formula  symmetry  functional  remark  formation energy from the elements [eV per atom]
NaAc2FeSe6  #225  optB88-vdW  doubtful: it includes the strain energy of another functional's geometry  -1.09
TlNiGaF6  #149  r²SCAN  -  -2.49
Ca4Ir2Pt2AlGa  C2  r²SCAN  doubtful: it includes the strain energy of another functional's geometry  -0.86
Mg3S2Te  #186  SevenNet-0 (machine-learned potential)  -  -1.19
TiPdZn6  #12  LDA  doubtful: it includes the strain energy of another functional's geometry  -0.17
Sc2ZnSb4  #115  PET-MAD-S 1.6 (machine-learned potential)  -  -0.57
YSe  #186  SCAN  -  -1.46
ZrSi3C4  Amm2  LDA  doubtful: it includes the strain energy of another functional's geometry  0.00
Au9Li2Cu  #65  SevenNet-l3i5 (machine-learned potential)  -  -0.20
Mg3GaSn4  Pmmm  PET-MAD-S 1.6 (machine-learned potential)  -  -0.02
SeS2  Pa-3  HSE06+D3(BJ)  doubtful: it includes the strain energy of another functional's geometry  0.53
MnGaAl  #131  BEEF-vdW  -  -0.18